crystal & symmetry & case & method & remark & result \\
\hline
bare monoclinic-phase HfO$_{2}$ (001) substrate & - & B atom (bonded to 4 H and B; 1.8 Å above the adsorbate-free surface's top heavy atom) of intact adsorbed B2H6, coverage = 0.95/nm2 & HSE06 ΔSCF on r2SCAN+rVV10 geometries & not checked against measurements; the surface is metastable, as it has a lower form; at best metastable, as a reacted form is lower; a bond of the surface opens & B 1s core-electron binding energy shift (ΔCEBE) relative to B bound to 4 H and B in an isolated B$_{2}$H$_{6}$ molecule -0.35 eV \\
diamond-cubic germanium & Fd-3m & B on a lattice site next to Sb on a lattice site (B$_{Ge}$–Sb$_{Ge}$), at the measured lattice, charge 0, atom: B with 3 Ge at 2.14 Å and 1 Sb at 2.33 Å, part of the defect & HSE06 ΔSCF on r2SCAN geometries & such values missed their lab check, which had only other elements; one k-point can split like atoms by about 0.3 eV & B 1s BE shift referenced to the boron-on-germanium defect with charge -1 0.46 eV \\
4H-carborundum & P6$_{3}$mc & B substitutional on C next to a B substitutional on Si (B$_{C}$–B$_{Si}$), 4H polytype, charge 0, on the C site with 4 Si at 1.89 Å and the Si site with 4 C at 1.89 to 1.90 Å, atom: B with 3 Si at 1.92 Å, part of the defect & HSE06 ΔSCF on r2SCAN geometries & such values missed their lab check, which had only other elements & B 1s BE shift referenced to the boron-on-silicon defect with charge -1 -1.32 eV \\
adsorbate-free Mo(110) & - & B atom (in B2H5; bonded to 4 H and B) of the adsorbed product of the step B2H6 → H* + B2H5* (B2H6 dissociates at its B-H bond), coverage = 0.89/nm2 & RPBE ΔSCF on r2SCAN+rVV10 geometries & not checked against measurements; the product may have lower forms & vacuum-referenced B 1s binding-energy shift (work function of the adsorbate-free surface added) vs. gas-phase B$_{2}$H$_{6}$ (B bonded to 4 H and B) -3.75 eV \\